{"compound": "W₃Ta₂Sb₂", "space_group": "I4/mmm", "system": "spin-orbit: if heavy", "method": "the bands' velocities (r2SCAN, with PBEsol's spin-orbit correction)", "plasma energy in r2SCAN, with any correction for spin-orbit coupling [eV]": 2.63}
{"compound": "V₂TaP", "space_group": "Cmcm", "method": "the bands' velocities (r2SCAN, with PBEsol's spin-orbit correction)", "plasma energy in r2SCAN, with any correction for spin-orbit coupling [eV]": 3.33}
{"compound": "trigonal platinum dibismuthide", "space_group": "P31m", "method": "the bands' velocities (r2SCAN, with PBEsol's spin-orbit correction)", "plasma energy in r2SCAN, with any correction for spin-orbit coupling [eV]": 2.41}
{"compound": "BiIn₂La₂Sb₃", "space_group": "Pm", "system": "spin-orbit: if heavy", "method": "the bands' velocities (r2SCAN, with PBEsol's spin-orbit correction)", "plasma energy in r2SCAN, with any correction for spin-orbit coupling [eV]": 3.35}
{"compound": "AlB2-type thorium disilicide", "system": "spin-orbit: if heavy", "method": "the bands' velocities (r2SCAN, with PBEsol's spin-orbit correction)", "plasma energy in r2SCAN, with any correction for spin-orbit coupling [eV]": 5.40}
{"compound": "Cu₂Pd₂Lu", "space_group": "Cmmm", "system": "spin-orbit: if heavy", "method": "the bands' velocities (r2SCAN, with PBEsol's spin-orbit correction)", "plasma energy in r2SCAN, with any correction for spin-orbit coupling [eV]": 4.23}
{"compound": "OsTa₃", "space_group": "P4/mmm", "system": "spin-orbit: if heavy", "method": "the bands' velocities (r2SCAN, with PBEsol's spin-orbit correction)", "plasma energy in r2SCAN, with any correction for spin-orbit coupling [eV]": 5.35}
{"compound": "Bi₄Hf₃CsTe", "space_group": "P6/mmm", "system": "spin-orbit: if heavy", "method": "the bands' velocities (r2SCAN, with PBEsol's spin-orbit correction)", "plasma energy in r2SCAN, with any correction for spin-orbit coupling [eV]": 2.97}